Computed values

| Formula | Space group | Case | Theory | Remark | Directionally averaged hole effective mass (harmonic mean) [m_e] |
|---|---|---|---|---|---|
| Al₂GaInO₆ | Cm, monoclinic | (010) plane strained biaxially by +3% | DFT-LDA | doubtful | 2.857 |
| LuBiAl2O6 | Fm-3m | - | PW91 | - | 0.905 |